Simulation summary

formula & symmetry & system & functional & result \\
\hline
Pd1 Rh4 Si2 & R-3m, no. 166 & - & GGA-PBEsol & C33 227.8 GPa; C44 93.68 GPa; Poisson's ratio (Voigt–Reuss–Hill average) 0.402; speed of sound (longitudinal, polycrystalline) 5.379 km s⁻¹; transverse elastic wave velocity in the polycrystal 2.177 km s⁻¹; elastic-constant Debye temperature TD 305.4 K \\
Al1 Na1 Ni2 Se4 & I-42m, no. 121 & - & GGA-PBEsol & C33 42.32 GPa; C44 9.65 GPa; Poisson's ratio (Voigt–Reuss–Hill average) 0.376; speed of sound (longitudinal, polycrystalline) 3.917 km s⁻¹; transverse elastic wave velocity in the polycrystal 1.746 km s⁻¹; elastic-constant Debye temperature TD 214.3 K \\
TiNi4S4 & I-42m & - & GGA-PBEsol & C33 168.8 GPa; C44 41.64 GPa; Poisson's ratio (Voigt–Reuss–Hill average) 0.359; speed of sound (longitudinal, polycrystalline) 5.932 km s⁻¹; transverse elastic wave velocity in the polycrystal 2.784 km s⁻¹; elastic-constant Debye temperature TD 377.3 K \\
Ba1 La2 Se3 & P-3m1, no. 164 & - & GGA-PBEsol & C33 91.38 GPa; C44 51.67 GPa; Poisson's ratio (Voigt–Reuss–Hill average) 0.281; speed of sound (longitudinal, polycrystalline) 4.144 km s⁻¹; transverse elastic wave velocity in the polycrystal 2.288 km s⁻¹; elastic-constant Debye temperature TD 245.9 K \\
Co1 Ge1 Sn2 Sr1 & I4mm, no. 107 & - & GGA-PBEsol & C33 120.2 GPa; C44 31.54 GPa; Poisson's ratio (Voigt–Reuss–Hill average) 0.299; speed of sound (longitudinal, polycrystalline) 4.128 km s⁻¹; transverse elastic wave velocity in the polycrystal 2.211 km s⁻¹; elastic-constant Debye temperature TD 262.9 K \\
ZrVCu2Sn4 & P4mm & on the lattice of ZrVCu2Ge4 & GGA-PBEsol & C33 317.7 GPa; C44 112.8 GPa; Poisson's ratio (Voigt–Reuss–Hill average) 0.332; speed of sound (longitudinal, polycrystalline) 6.242 km s⁻¹; transverse elastic wave velocity in the polycrystal 3.131 km s⁻¹; elastic-constant Debye temperature TD 424.8 K \\
Hf2 S8 Sn1 Ta1 & P3m1, no. 156 & - & rVV10 & C33 43.14 GPa; C44 10.61 GPa; Poisson's ratio (Voigt–Reuss–Hill average) 0.245 \\
Pd2 Te3 & R-3m, no. 166 & - & r²SCAN+rVV10 & C33 89.79 GPa; C44 41.59 GPa; Poisson's ratio (Voigt–Reuss–Hill average) 0.348; speed of sound (longitudinal, polycrystalline) 3.653 km s⁻¹; transverse elastic wave velocity in the polycrystal 1.765 km s⁻¹; elastic-constant Debye temperature TD 207.3 K \\
Ca3Al3Si2TaO14 & P321 & - & GGA-PBEsol & C33 236.2 GPa; C44 45.58 GPa; Poisson's ratio (Voigt–Reuss–Hill average) 0.320; speed of sound (longitudinal, polycrystalline) 6.482 km s⁻¹; transverse elastic wave velocity in the polycrystal 3.336 km s⁻¹; elastic-constant Debye temperature TD 488.0 K \\
P1 Si1 V1 & P4/nmm, no. 129 & - & GAM & C33 514.5 GPa; C44 101.2 GPa; Poisson's ratio (Voigt–Reuss–Hill average) 0.205; speed of sound (longitudinal, polycrystalline) 8.787 km s⁻¹; transverse elastic wave velocity in the polycrystal 5.349 km s⁻¹; elastic-constant Debye temperature TD 770.9 K \\
Cd1 O2 Sr1 & P4/mmm, no. 123 & - & r²SCAN & C33 218.3 GPa; C44 56.05 GPa; Poisson's ratio (Voigt–Reuss–Hill average) 0.273; speed of sound (longitudinal, polycrystalline) 5.526 km s⁻¹; transverse elastic wave velocity in the polycrystal 3.090 km s⁻¹; elastic-constant Debye temperature TD 413.5 K \\
Au1 La3 N3 & P4/mmm, no. 123 & - & vdW-DF2 & C33 222.7 GPa; C44 48.73 GPa; Poisson's ratio (Voigt–Reuss–Hill average) 0.276; speed of sound (longitudinal, polycrystalline) 4.768 km s⁻¹; transverse elastic wave velocity in the polycrystal 2.652 km s⁻¹; elastic-constant Debye temperature TD 324.5 K \\